Computed values

KBiO2 in C2/c; r2SCAN meta-GGA; constant-volume specific heat capacity at 298 K 0.311 kJ/(kg K)
Bi1 Cl1 Se1 in Pnma, orthorhombic, temp. 300 K; r2SCAN+rVV10; frequency below which phonons contribute 50% of κL in 100 nm grains 36 cm⁻¹; frequency below which phonons contribute 90% of κL in 100 nm grains 125 cm⁻¹
rhabdophane-type SmPO4 in P6422, hexagonal; r2SCAN meta-GGA; mean on-site force constant Φii of Sm 211 N/m; mean on-site force constant Φii of P 1043 N/m; mean on-site force constant Φii of O 343 N/m
Au1 In1 S1 in P21/c, monoclinic, temp. 600 K; r2SCAN meta-GGA; frequency below which phonons contribute 50% of κL 31 cm⁻¹; frequency below which phonons contribute 90% of κL 83 cm⁻¹
Ge2 Li7 in Cmmm, orthorhombic, hole transport; r2SCAN+SOC (remark: The undoped crystal's own electrons and holes change the coefficient by 10 μV/K or more up to 10²¹ per cm³ at 300 K, up to 10²¹ at 600 K and up to 10²¹ at 900 K, and the second set's often at heavier doping and lower temperature too. Those values, of which some even have their sign reversed, hang on the overlap, and on giving electrons and holes the same relaxation time. r2SCAN can close a real gap. HSE06 gives these bands no gap); Seebeck coefficient (1e+18 cm⁻³ doping, 900 K) -11 uV/K; Seebeck coefficient (1e+19 cm⁻³ doping, 900 K) -11 uV/K; Seebeck coefficient (1e+20 cm⁻³ doping, 900 K) -11 uV/K; Seebeck coefficient (1e+21 cm⁻³ doping, 900 K) -7 uV/K
BaMgPF in P4/nmm; r2SCAN meta-GGA; vibrational contribution to the free energy at 50 K 37 meV per atom; vibrational contribution to the free energy at 100 K 34 meV per atom; vibrational contribution to the free energy at 200 K 18 meV per atom; vibrational contribution to the free energy at 298 K -8 meV per atom; vibrational contribution to the free energy at 600 K -130 meV per atom; vibrational contribution to the free energy at 1000 K -351 meV per atom
Ca1 Co3 O12 V4 in P1, triclinic; r2SCAN+U; V/N 10 Å^3/atom
Ag1 As1 Ba1 in P63/mmc, hexagonal, hole transport; HSE06+SOC; (S²σ/τ)_max at T = 300 K subject to abs(S) ≥ 100 μV/K 2.6 ×10¹⁰ W/(m K² s)